DFT results

Formula & Symmetry & Case & Functional & Remark & Result \\
\hline
zinc-blende AlAs & F-43m & Co on Al's site, net spin 2 μB at charge 0 and 3 μB at charge -1 & DFT (r2SCAN) & from an extrapolated curve; such values missed their lab check & E_rel (q = 0, from the q = -1 geometry) 0.08 eV; Huang–Rhys factor on the q = 0 potential energy surface, starting from the q = -1 structure 4.4 \\
reaction Ru(acac)3* → Ru(CH3C(O)CHC(CH2)O)(acac)2* + H* on Ru(0001) predosed with 5.7 CO per nm² & - & 1.59 nm² cell, acac: acetylacetonate & rev-vdW-DF2 & - & dTS(C-H), breaking bond 1.51 Å; ν‡ (magnitude of the imaginary frequency, fixed slab) 921 1/cm; transition-state net Bader charge of the adsorbate -0.55 e; E_ZPE(TS) − E_ZPE(IS) -0.13 eV \\
CoAl & Pm-3m & in uniaxial strain normal to (111), lateral lattice held & RPBE & - & true tensile stress σ at ε = 18% 28.0 GPa; true tensile stress σ at ε = 21% 28.7 GPa; true tensile stress σ at ε = 24% 29.1 GPa; true tensile stress σ at ε = 27% 29.2 GPa; true tensile stress σ at ε = 30% 29.1 GPa; true tensile stress σ at ε = 33% 28.8 GPa \\
Y,H-codoped monoclinic HfO2 (P21/c) with Y on 6.25% of cation sites and H on 3.12% of anion sites & - & zero stress, one Hf30Y2O62H2 special quasirandom structure (SQS) & DFT (r2SCAN) & - & ⟨ε^S⟩, static relative permittivity 17.3; minimum principal value of the static relative permittivity tensor at fixed strain 14.5; intermediate principal low-frequency dielectric constant at constant strain, ionic plus electronic 17.9; largest eigenvalue of the static dielectric tensor at fixed strain 19.4 \\
monoclinic HfO2 & P2_1/c & pair made of a Li interstitial and a N-for-O substitution, charge -1, spin 1/2, on the O site with 4 Hf at a mean 2.20 Å, about C1 symmetry, nucleus: Hf with 6 O at 2.07 to 2.30 Å, 1 N at 2.16 Å and 1 Li at 2.68 Å, 3.34 Å from the atom with the most spin & hybrid DFT (HSE06) & hardly checked against measurements for such a metal; this charge is never the stable one; the orbital term is left out, and may be large; the isotropic part lacks core polarization & ¹⁷⁷Hf HFC principal value Aii (lowest in magnitude) -0.49 MHz; hafnium-177 hyperfine interaction tensor eigenvalue with the middle absolute value -14.2 MHz; principal component of A(¹⁷⁷Hf) with the largest absolute value -15.3 MHz \\
amorphous InGaZnO4 (cooled at 3 K/ps) & - & O atom (bonded to 1 In, 1 Ga and 1 Zn; 2.97 Å from the defect) at an O vacancy holding one H (charge +1; as H on metal; the missing O was bonded to 2 In and 2 Zn; nearest metals Zn at 1.9 Å, In at 2.0 Å, Zn at 2.3 Å, In at 2.4 Å and Ga at 3.4 Å) & DFT (r2SCAN) & not checked against measurements; a learned potential made the glass; without the cell's charged background, about 0.2 eV higher per unit of positive charge; with the core hole its sign may differ & O 1s binding energy shift in the initial-state approximation, relative to the O mean in the pristine film -0.09 eV; initial-state contribution to the O 1s binding energy shift, referenced to the same atom with no defect present 0.20 eV \\
H3O⁺-mediated hydrolytic rupture of the Ge–N bond of the oxidized germanium nitride surface model GeF3-NHGe(OH)3 in aqueous acid & - & explicit solvation by 3 further H2O, 1 mol dm⁻³ etchant, by an associative mechanism & ωB97M-V/C-PCM//B3LYP-D4 & this method missed its lab check; probably too high, as the hydronium must stay beside the bond & Gibbs free energy of the reactant complex relative to the separated reactants at 25 °C 40.6 kJ/mol; relative free energy ΔG of the adduct IM1 at 25 °C (separated reactants taken as zero) 43.9 kJ/mol; G(TS2) − G(separated reactants) for H transfer at 25 °C 54.6 kJ/mol; relative Gibbs energy of the adduct INT2 (25 °C, separated reactants as zero) 20.8 kJ/mol; ΔG(INT3, adduct) vs. separated reactants at 25 °C 15.8 kJ/mol; relative Gibbs energy of TS4 (Ge-O bond forming, 25 °C, separated reactants = 0) 24.8 kJ/mol \\
ZnO & - & N interstitial, charge 0, spin 1/2, about Cs symmetry, nucleus: O with 4 Zn at 1.95 to 1.98 Å, 2.99 Å from the atom with the most spin, mean of 2 alike & hybrid DFT (HSE06) & - & principal component of A(¹⁷O) with the smallest absolute value -3.62 MHz; ¹⁷O principal hyperfine coupling constant (middle by magnitude) -3.77 MHz; ¹⁷O A-tensor eigenvalue of largest magnitude -7.91 MHz; core-polarization contribution to the ¹⁷O isotropic hyperfine coupling constant 0.81 MHz \\
individual Fe atom on the (100) surface of Ta & - & - & transition-state theory on PBEsol with r2SCAN+rVV10's prefactor & the same calculation in r2SCAN+rVV10 missed its lab check on barriers; functionals disagree on its spin & adatom hop rate per path along the easy diffusion direction at 25 °C 3.2e-09 s⁻¹; adatom hop rate per path along the easy diffusion direction at 100 °C 5.8e-05 s⁻¹; adatom hop rate per path along the easy diffusion direction at 250 °C 4.2 s⁻¹; adatom hop rate per path along the easy diffusion direction at 400 °C 2100 s⁻¹ \\
SiH2I2/Mo3Si(110) (Si-terminated, Si precoverage 8.9 nm⁻²) & - & lateral cell area: 1.35 nm² & rev-vdW-DF2 & - & net Bader charge of the adsorbate -0.02 e; adsorbate-induced work function change -0.14 eV; highest adsorbate normal-mode frequency (harmonic approximation) 2186 1/cm \\
RhAl & Pm-3m & Sc migration by the vacancy mechanism, on Al's site, paired with a vacancy of Al & PBEsol on r2SCAN geometries & not checked against measurements & solute–vacancy binding enthalpy at 0 K (positive when the pair is bound) 0.03 eV \\
MgZn3Se4 & P-43m & As on Zn's site, an ordered alloy & DD-RSH-CAM & - & (1+/2+) thermodynamic transition level above the valence band edge 0.65 eV; (1+/2+) thermodynamic transition level below the conduction band edge 2.72 eV; (0/1+) thermodynamic transition level above the valence band edge 2.14 eV; (0/1+) thermodynamic transition level below the conduction band edge 1.23 eV; (1-/0) thermodynamic transition level above the valence band edge 2.75 eV; (1-/0) thermodynamic transition level below the conduction band edge 0.63 eV \\
substitutional Ni on Al sites at the Σ3 (111)[1-10] STGB in CsCl-structured RuAl & - & 3.24 solute atoms/nm² & DFT (r2SCAN) & - & shortest nickel-ruthenium distance 2.47 Å; shortest nickel-aluminum distance 3.00 Å; Bader partial charge on the Ni solute 0.04 e; additional expansion perpendicular to the boundary plane vs. the clean boundary -0.06 Å; Ni dopant magnetic moment 0.17 Bohr magnetons \\
Si on Ga's site with added H near the interface of Al2O3 on GaN(0001) & - & 0.9 Å into the GaN from interface 1, the Ga face, (0001), of GaN against Al2O3 & hybrid DFT (HSE06) & one site in one model; one charge is only metastable; the passivant doesn't stay bonded at the defect; this method missed its lab check & +2/+1 CTL relative to the GaN VBM 4.25 eV \\
bond-breaking step RhCl(PF3)2* → Rh(PF3)2* + Cl* on aluminum-precovered rhodium (111), 11.4 Al nm⁻² & - & lateral cell area: 1.57 nm² & optB88-vdW//rev-vdW-DF2 & the same calculation in rev-vdW-DF2 missed its lab check on clean surfaces' barriers; the surface itself rearranges; the layer rearranges into a lower form than its reference; an adsorbed state may be short-lived; it may split as it lands; counts from the reactant's rearranged layer; the top may be too high, as its layer is in a higher form than the reactant's; the search may have missed a lower arrangement of the layer & activation barrier relative to the adsorbed reactant 0.09 eV \\
isolated W adatom on Al(111) whose top layer contains Cu at a fraction of 1/4 & - & - & r2SCAN+rVV10 & the adatom is metastable, as it's lower once it enters or rearranges the surface; the added element's arrangement is assumed & shortest distance to an Al atom at the most stable adsorption site 2.53 Å; adatom z coordinate at its ground-state site, with the clean surface's topmost atom at z = 0 1.94 Å; abs(ms) of the adatom from Hirshfeld partitioning, lowest-energy adsorption site 2.89 Bohr magnetons \\